Simulation summary

| crystal | case | method | remark | result |
|---|---|---|---|---|
| amorphous SiO2 with 4.1 OH/nm² | reaction O-H* + MoO2Cl2 → O-MoO2Cl* + HCl at a full inhibitor layer of phenol (bound by phenol + OH* → C6H5O* + H2O; 4.1 per nm²), less one molecule per cell,, 1.45 nm² cell | rev-vdW-DF2//r2SCAN+rVV10 | not checked against measurements; one patch of a glass that a learned potential made; the slab has a lower form | transition-state energy relative to the separated reactants 1.11 eV; barrier height measured from the adsorbed state 1.54 eV; final-state energy with products adsorbed, relative to reactants at infinite separation 0.97 eV; ΔE, separated reactants → separated products 0.50 eV |
| amorphous HfO2 with 6.7 OH per nm² | full inhibitor layer of FC6H4NH2 (bound by FC6H4NH2 + OH* → C6H5NF* + H2O), 1.19 nm² cell, 3.3 molecules per nm² | ωB97M-V//r2SCAN+rVV10 | r2SCAN+rVV10 missed its lab check on layers' densities and losses; one patch of a glass that a learned potential made | average reaction energy per molecule 0.07 eV |
| clean copper (111) surface | reaction [C2H5S]* + HfCl4 → Cl* + [C2H5S]HfCl3 at a full inhibitor layer of diethyl disulfide (bound by Et2S2 → 2 C2H5S*; 2.7 per nm²), 1.48 nm² cell, gas at 10 Pa | transition-state theory on r2SCAN+rVV10 | not checked against measurements; from a constrained structure, not a true saddle; the products lie above the transition state; the separated products may be too high; the top may be a constrained point on the way into the layer; with estimated vibrations | log10 of the site-normalised net rate (s⁻¹) at 150 °C, parallel reactions not considered -2.4; log10 of the site-normalised net rate (s⁻¹) at 250 °C, parallel reactions not considered -0.8; log10 of the site-normalised net rate (s⁻¹) at 350 °C, parallel reactions not considered 0.2 |
| disordered RuO2 adlayer on Ru(0001) with surface OH coverage of 3.8 per nm² (model of native RuOx on Ru) | reaction Ru(EtCp)2 → C14H17Ru* + H* (by C-H scission; Ru(EtCp)2 = bis(ethylcyclopentadienyl)ruthenium) at a full inhibitor layer of butylphosphonic acid (bound by BuPO3H2 + OH* → PC4H10O3* + H2O; 3.8 per nm²), less one molecule per cell,, 1.57 nm² cell, gas at 10 Pa | transition-state theory on rev-vdW-DF2//r2SCAN+rVV10 | not checked against measurements; a higher saddle may lie on the way; an unconfirmed saddle; its electronic state is in doubt; one patch of a glass that a learned potential made; the product can fall back, so it assumes a further step that takes 1 s; the reference layer relaxed to a lower form; with estimated vibrations | log10 of the site-normalised net rate (s⁻¹) at 150 °C, parallel reactions not considered -31.2; log10 of the site-normalised net rate (s⁻¹) at 250 °C, parallel reactions not considered -28.1; log10 of the site-normalised net rate (s⁻¹) at 350 °C, parallel reactions not considered -25.9 |